Calculated properties

CuCl(110), ligand transfer Cl* + Htfac → tfac* + HCl (tfac = trifluoroacetylacetonate), which hands tfac to a top Cu atom (originally bonded to 3 Cl), 1.60 nm² cell | RPBE//r2SCAN+rVV10 (remark: not checked against measurements; includes a rearrangement after desorption; the whole slab distorted, so it may not be the real surface) | product desorption energy: -0.37 eV
sapphire (Al2O3), Ir_i defect, charge -2, spin 1/2, about C1 symmetry, nucleus: Al with 4 O at 1.78 to 1.92 Å and 1 Ir at 2.21 Å, 2.21 Å from the atom with the most spin | HSE06 hybrid DFT (remark: a lower, rearranged state exists) | e²qQ/h of ²⁷Al: -18.8 MHz | nuclear quadrupole coupling asymmetry η: 0.21 | Voronoi spin population of the atom: -0.004 electrons | s-orbital spin population in the atom's PAW sphere: -0.002 electrons | site-projected net spin of p character (PAW sphere): -0.002 electrons | Nd↑ − Nd↓ in the atom's PAW sphere: -0.001 electrons
substitutional silicon on an tantalum site in a-TaN, site average | PBEsol on r2SCAN geometries (remark: not checked against measurements; a learned potential made the glass; only 2 sites gave a value; sites were chosen for an easy hop of the host's atom) | solute–vacancy binding energy for an adjacent Ta vacancy (positive = attraction): 0.32 eV | relative activation energy for vacancy hopping vs Ta (barrier difference less binding): -1.44 eV
Si, Ag_Si-H_i pair, charge 0, spin 1, about C3v symmetry, nucleus: Si with 4 Si at 2.34 to 2.36 Å, 3.71 Å from the atom with the most spin, mean of 9 alike | r2SCAN on HSE06 geometries (remark: not fully relaxed) | Voronoi spin population of the atom: 0.030 electrons
GaN, Al_Ga-Sn_Ga pair, charge +1, atom: Al with 4 N at 1.87 to 1.91 Å, part of the defect | r2SCAN meta-GGA | net Bader charge on Al in the ground state: 2.41 e
Si0.75Ge0.25(001)/SiO2 interface with Si0.75Ge0.25 pseudomorphically strained to Si, Si dangling bond (backed by two Si and one Ge, a centre of the Pb family) near the interface, 0.9 Å into the Si0.75Ge0.25 from interface 1, total charge 0, reaction: Si-H + H2S → Si-SH + H2 | r2SCAN meta-GGA (remark: one path at one site in one model; the reactants have a lower arrangement; not checked against measurements) | E_rel of the initial state (ref. charge-neutral passivated site alone and free H2S): 0.77 eV
substitutional zirconium on an tungsten site in a-W2C, site average | PBEsol on r2SCAN geometries (remark: not checked against measurements; a learned potential made the glass; sites were chosen for an easy hop of the host's atom) | solute–vacancy binding energy for an adjacent W vacancy (positive = attraction): 0.25 eV | migration barrier into a neighboring W vacancy: 0.41 eV | relative activation energy for vacancy hopping vs W (barrier difference less binding): -0.77 eV
the gas-phase ligand exchange Si(CH3)3(N(CH3)2) + GeH4 → SiH(CH3)2(N(CH3)2) + GeH3CH3 | transition-state theory with Eckart tunneling on ωB97M-V//ωB97X-D3(BJ) (remark: not checked against measurements) | log10 k at 100 °C (high-pressure limit, k in cm³ molecule⁻¹ s⁻¹): -59.3 | log10 k at 200 °C (high-pressure limit, k in cm³ molecule⁻¹ s⁻¹): -49.8 | log10 k at 300 °C (high-pressure limit, k in cm³ molecule⁻¹ s⁻¹): -43.5 | log10 k at 400 °C (high-pressure limit, k in cm³ molecule⁻¹ s⁻¹): -39.1
amorphous indium gallium zinc oxide with an atomic ratio of In:Ga:Zn = 5:1:6, O atom (neighbours Zn at 1.88 Å (which has 3 O), In at 2.04 Å (3 O), In at 2.15 Å (6 O); 2.84 Å from the defect) at an O vacancy holding one H (charge 0; as H on metal; the missing O was bonded to 1 In, 1 Ga and 1 Zn; nearest metals Ga at 2.0 Å, In at 2.1 Å, Zn at 2.5 Å, Zn at 3.3 Å and Zn at 3.7 Å) | HSE06 on r2SCAN geometries (remark: a learned potential made the glass; it may ionize in a larger cell; this form is never the stable one in HSE06) | s-orbital spin population in the atom's PAW sphere: 0.003 electrons | spin-up minus spin-down p occupancy of the atom's PAW sphere: 0.055 electrons
sulfur-doped Si3Ge (P-4m2) containing 7.5×10²⁰ cm⁻³ of substitutional S_Si (2.08% of that sublattice), ordered alloy, periodic array of neutral dopants, site beside 2 Si and 2 Ge, at the undoped r2SCAN lattice, a competing form, moved to the site beside 4 Si, site symmetry -42m | r2SCAN meta-GGA (remark: not checked against measurements) | ΔE relative to the preferred form with site symmetry mm2: 0.28 eV | average S nearest-neighbor distance: 2.463 angstrom | distance of S from the ideal lattice position: 0.00 angstrom
amorphous Ga-Zn-O with Ga:Zn = 1:1, O atom (neighbours Ga at 1.90 Å (which has 4 O), Zn at 1.98 Å (4 O), Zn at 1.99 Å (4 O), Zn at 2.03 Å (4 O)), defect-free quenched configuration #7, spectral broadening 1 eV, measured ZnO peak used as the energy calibration standard | LAK with a full core hole on r2SCAN geometries (remark: not checked against measurements; a learned potential made the glass) | absolute height of the 1st of 2 peaks in the oxygen K-edge absorption spectrum: 1.29 Mb | oxygen K-edge photoabsorption cross section at peak 2 of 2: 0.86 Mb
Ge, Al_Ge-S_Ge pair, at the measured lattice, charge 0, spin 1/2, about C3v symmetry, nucleus: Al with 1 S at 2.41 Å and 3 Ge at 2.46 Å, part of the defect, 3.95 Å from the atom with the most spin | PBEsol on HSE06 geometries (remark: the cell is far too small for this state; sensitive to the k-mesh; the isotropic part lacks core polarization) | isotropic ²⁷Al HFCC: 7.87 MHz | b(²⁷Al) = (A∥ − A_iso)/2: 0.96 MHz
AlN (P63mc, no. 186), brittle cleavage along a (10-10) sheet of Mn solutes occupying Al lattice sites, wurtzite (B4), planar density of Mn: 1.62 at./nm² (1 per 4 planar primitive cells), electrically neutral cell, cut through the 1.79 Å interlayer gap, termination: Al and N on both sides, Mn in the crystal, pre-cleavage | r2SCAN meta-GGA (remark: on a k-mesh that may miss the band edges) | computed band gap including any defect levels: 0.62 eV
a shorted capacitor of wurtzite Al0.86B0.14N (0001) between Cu(111) electrodes, 8 cation planes thick, ordered alloy with zigzag chains of the rarer cation, fcc Cu strained to fit the film, abrupt single-domain model | PBEsol with a finer k-mesh on r2SCAN+rVV10 geometries (remark: the same calculation in HSE06 missed its lab check; the electrode is strained by up to 6.1%) | n-type Schottky barrier with polarisation pointing away from the interface: 3.22 eV | φBn at the interface where P points from the film into the electrode: 2.66 eV | p-type Schottky barrier with polarisation pointing away from the interface: 1.20 eV | EF − EV at the interface that the polarisation points towards: 1.76 eV
α-cristobalite SiO2(101) surface with 4.9 single silanol groups/nm², reaction O-AlEt2* + H2 → O-AlHEt* + C2H6 (co-reactant's ligand exchange; following O-H* + AlEt3 → O-AlEt2* + C2H6; the grafted Al is bonded to one O and one OH of the surface), simulation cell of area 1.63 nm² | RPBE//r2SCAN+rVV10 (remark: r2SCAN+rVV10 missed its lab check on barriers) | reaction barrier with respect to the adsorbed initial state: 1.40 eV | ΔE‡ relative to separated reactants: 1.43 eV | reverse energy barrier from the product state before desorption: 1.38 eV
amorphous Ga-Zn-O with Ga:Zn = 5:1, O atom (neighbours Ga at 1.89 Å (which has 4 O), Ga at 1.90 Å (4 O), Ga at 2.02 Å (5 O), Ga at 2.05 Å (5 O); 3.69 Å from the defect) at an O vacancy (charge +2; the missing O was bonded to 3 Ga; nearest metals Ga at 1.8 Å, Ga at 1.9 Å, Ga at 2.6 Å, Ga at 3.2 Å and Ga at 3.3 Å), broadening = 1 eV, energy calibrated to expt. ZnO peak | r2SCAN with a full core hole (remark: not checked against measurements; a learned potential made the glass; includes a lasting rearrangement of the glass) | absolute height of the 1st of 3 peaks in the oxygen K-edge absorption spectrum: 1.45 Mb | oxygen K-edge photoabsorption cross section at peak 2 of 3: 0.97 Mb | absolute height of the 3rd of 3 oxygen K-edge absorption peaks: 0.64 Mb
reaction Sc(N(CH3)2)3* + H* → Sc(N(CH3)2)2* + HN(CH3)2* on Sc/Si-terminated ScSi(010) (axes c < a < b) | RPBE//rev-vdW-DF2 (remark: the saddle is only one stage's, and another may be higher; DFT didn't follow the whole path) | ETS − EIS, with the reactants adsorbed separately as the initial state: 1.61 eV
one Se atom on free-standing graphene with a trivacancy | HSE06-D3(BJ) on r2SCAN+rVV10 geometries (remark: r2SCAN+rVV10 missed the one such barrier measured; bonds of the sheet break open; only between two bound sites, not for getting free; assumes that the spin changes freely; partly strain, at r2SCAN+rVV10's lattice constant) | barrier height for translocation through the sheet starting from where it lands: 1.01 eV
gaseous NbO2, name: niobium dioxide | binary-encounter-Bethe (BEB) theory on G0W0 levels//ωB97X-D3(BJ) (remark: not checked against measurements) | k_ion (Maxwellian electrons, kBT = 2 eV): 4.1e-16 m³/s | k_ion (Maxwellian electrons, kBT = 3 eV): 2.6e-15 m³/s | k_ion (Maxwellian electrons, kBT = 5 eV): 1.4e-14 m³/s | k_ion (Maxwellian electrons, kBT = 10 eV): 6.4e-14 m³/s
β-Si3N4 (P63/m, no. 176), C_Si-Ti_Si pair, charge -3, spin 1/2, about C1 symmetry, nucleus: N with 2 Si at 1.67 Å and 1 Ti at 2.04 Å, 2.04 Å from the atom with the most spin | r2SCAN on HSE06 geometries (remark: in a test radical the isotropic part was over 25% off the all-electron value) | isotropic ¹⁴N hfcc: -2.89 MHz | nitrogen-14 anisotropic hyperfine parameter (A∥ − a)/2: -0.55 MHz
SiI3N(CH3)2* → N(CH3)2* + SiI3* on the Si-terminated (10-11) surface of hexagonal MoSi2 | RPBE//rev-vdW-DF2 (remark: not checked against measurements; the surface itself rearranges; an adsorbate has partly split) | energy of reaction with all species adsorbed separately: -0.44 eV
CH3I surface species on a Ni2Al3(10-11) slab with aluminum termination | rev-vdW-DF2 | shortest I-Al distance (adsorbate I, surface Al): 2.83 angstrom | intra-adsorbate C–H bond length: 1.09 angstrom | intra-adsorbate C–I bond length: 2.25 angstrom
single Au adatom on monolayer h-BN | transition-state theory on PBEsol (remark: the same calculation in r2SCAN+rVV10 missed its lab check on barriers; the prefactor is assumed, and may be tenfold off; only a scale, as the barrier is under 3 kT) | adatom hop rate per path along the easy diffusion direction at 25 °C: 7.6e+11 s⁻¹ | adatom hop rate per path along the easy diffusion direction at 100 °C: 1.5e+12 s⁻¹ | adatom hop rate per path along the easy diffusion direction at 250 °C: 3.3e+12 s⁻¹ | adatom hop rate per path along the easy diffusion direction at 400 °C: 5.5e+12 s⁻¹
rearranged configuration of clean monoclinic ZrO2(001) after HBr adsorption at 11.2 molecules/nm², cell area 1.07 nm² | r2SCAN+rVV10 (remark: a rebuilt layer, which a real surface needn't reach) | E_VBM − E_vac for the upper half of the slab: -7.64 eV | LUMO level of the upper half of the slab relative to vacuum: -4.46 eV
sandwich of non-crystalline ZrO2 between TiN(001) slabs (oxygen content raised by 5.2 atoms per nm²), Ti atom (bonded to 6 N at 1.78 to 2.40 Å; bonded to the added N; in the electrode's outer plane) at N on O's site (2.0 Å into the amorphous ZrO2 from the electrode's outer plane) in a stack | LAK ΔSCF on r2SCAN geometries (remark: atoms' shifts narrowly missed their lab check; one small model of the interface) | Ti 2p3/2 BE (vs. EF, calibrated to one measured line): 455.45 eV | Ti 2p XPS chemical shift from the mean line of the electrode interior in the defect-free stack: 0.49 eV
formation of W* and Cl* from WCl* on Si-terminated tetragonal WSi2(112) precovered with 4.8 × 10¹⁴ I atoms/cm², A = 1.24 nm² | rev-vdW-DF2 (remark: this method puts whole depositions too far uphill; the surface itself rearranges; the layer rearranges into a higher form than its reference, and a lower one may exist) | energy of reaction with all species adsorbed separately: 0.09 eV
AlH2Cl* on Al/Cu-terminated η2-CuAl(001), Miller indices in the b < c < a setting | optB88-vdW//rev-vdW-DF2 (remark: the same calculation in rev-vdW-DF2 missed its lab check on binding energies) | harmonic ΔG_ads at 200 °C, 10 Pa: -0.83 eV | harmonic ΔG_ads at 300 °C, 10 Pa: -0.58 eV | harmonic ΔG_ads at 400 °C, 10 Pa: -0.33 eV
ordered inverse spinel SnZn2O4 (P4122, no. 91), Ru_Sn defect | DD-RSH-CAM (remark: not converged with the cell's size; less sure for a partly filled d or f shell; the carriers may be the host's own; a charge may not be stable; the host's gap may be too wide) | (2+/+) double donor level above the valence band: 0.78 eV | (2+/+) double donor level below the conduction band: 4.00 eV
gas-phase ion-pair formation e⁻ + LaCl3(PMe3) → LaCl2(PMe3)⁺ + Cl⁻ + e⁻ | ωB97M-V//ωB97X-D3(BJ) (remark: not checked against measurements) | 0 K thermochemical limit for the reaction: 6.97 eV
ligand substitution in aqueous medium according to [Pt(C2H4NO2)(H2O)2]⁺ + C2H4NO2⁻ → [Pt(C2H4NO2)2] + 2 H2O, ligand, in any protonation state: glycinate | PBE0-D3(BJ)/SMD//B3LYP-D4 with 12 explicit outer waters (remark: the same calculation in ωB97M-V/SMD missed its lab check; the method's mean absolute error on like measurements is 3.3 log units) | log10 of the complex formation constant at 25 °C: 15.0
a Ga dangling bond (backed by three N) near the interface of SiO2 on the polar faces of Al0.25Ga0.75N, 0.6 Å into the Al0.25Ga0.75N from interface 1, the metal face, (0001), of Al0.25Ga0.75N against SiO2, total charge 0, reaction: Ga-F + H2O → Ga-OH + HF | r2SCAN + harmonic transition-state theory (remark: one path at one site in one model; only H's modes are counted, with one too many at the saddle; no tunnelling; not checked against measurements) | forward H/D kinetic isotope effect at 125 °C: 1.1 | forward H/D kinetic isotope effect at 400 °C: 1.0
a single Sb adatom at a close-packed step of Nb(110) | DFT (PBEsol) (remark: the same calculation in r2SCAN+rVV10 missed its lab check on barriers) | Ea for hopping on the upper terrace: 0.363 eV | barrier to adatom hopping along the ascending step edge, on the lower terrace side: 0.581 eV | activation energy for hopping down over the step edge, starting at the upper edge: 1.094 eV | ES barrier for descent by hopping, E_saddle(step) − E_saddle(terrace): 0.747 eV | step-descent barrier by exchange, from the upper step edge: 0.701 eV | step-edge (Ehrlich–Schwoebel) barrier for interlayer exchange, descent saddle minus terrace saddle: 0.354 eV